DFT results

Crystal  Symmetry  Functional  Result
Fe$_2$SrP$_2$  I4/mmm  r2SCAN+SOC  m$_L$(Fe) with spins along the c direction 0.046 μ_B; orbital moment μ$_L$ of Fe with magnetisation parallel to [1 −1 0] 0.051 μ_B
NbCoTe$_2$  P2$_1$/c  r2SCAN+SOC  local orbital moment on Co with [0.95 0 1] as the spin quantisation axis 0.075 μ_B; local orbital moment on Nb with [0.95 0 1] as the spin quantisation axis -0.004 μ_B; local orbital moment on Co with [−0.97 0 1] as the spin quantisation axis 0.071 μ_B; local orbital moment on Nb with [−0.97 0 1] as the spin quantisation axis -0.008 μ_B
V$_4$InTe$_8$  F-43m  r2SCAN+SOC  orbital moment μ$_L$ of V with magnetisation parallel to [1 −1 1] -0.009 μ_B; orbital moment μ$_L$ of V with magnetisation parallel to [110] -0.017 μ_B
IrRu$_4$V$_5$  P4/mmm  r2SCAN+SOC  m$_L$(Ir) with spins along the c direction 0.025 μ_B; Ir orbital magnetic moment (spin quantization axis along a) 0.052 μ_B